Calculated properties

compound & symmetry & system & theory & result \\
\hline
orthorhombic PbSnSeTe & Amm2 & - & DFT-r2SCAN & calculated minimum direct band gap 0.613 eV \\
orthorhombic W$_2$VSi$_2$Ge & Cmmm & - & DFT-HSE06 & DOS within ~0.2 eV of E$_F$ 0.519 states/eV per atom \\
orthorhombic Na$_2$ZnSiS$_2$Se$_2$ & Fmm2 & +2.4% biaxial strain in the (010) plane, other dimensions held & DFT-HSE06 & calculated electronic band gap 2.04 eV \\
monoclinic Ca$_4$Sn$_2$Se$_7$S & Pm & - & SevenNet-0 (machine-learned potential) & shear modulus (VRH average) 16.23 GPa; E$_{Hill}$ 42.06 GPa; highest phonon frequency at q = 0 for the cell used in the calculation 239.6 1/cm; Ca$_2$SnS$_4$–Ca$_2$SnSe$_4$ mixing energy (Pbam endmembers as reference) -4.774 meV atom⁻¹; ν$_H$ 0.296; v$_L$ (polycrystal) 3.572 km s⁻¹ \\
tetragonal CuGa$_2$AsS$_2$ & I$\bar{4}$m2 & - & PBEsol+D3(BJ) & bulk modulus B 87 GPa \\
trigonal KGeP & P3m1 & - & RPA@r2SCAN & E$_f$ -0.35 eV/atom \\
cubic Sc$_3$GaO & Pm$\bar{3}$m & - & DFT-PBEsol & DOS within ~0.2 eV of E$_F$ 0.577 states/eV per atom; shear modulus (VRH average) 75.01 GPa; E$_{Hill}$ 184.7 GPa; C11 224.6 GPa; C12 59.35 GPa; C44 70.34 GPa \\
CaHgI₂ & R3̄m & +3% biaxial strain in the (11-20) plane & DFT-r2SCAN & calculated minimum direct band gap 3.776 eV \\